Simulation summary

Task: estimate the rev-vdW-DF2 on r2SCAN+rVV10 geometries result for one H2O molecule in reduced-density amorphous SiO2 (most stable site in a single supercell, center 2.45 Å from the nearest unperturbed host atom, shortest guest–host distance d(H–O) = 2.06 Å) (remark: not checked against measurements; the glass is a bond-switching model).
Answer: insertion energy (from the gas phase, negative when bound) -0.50 eV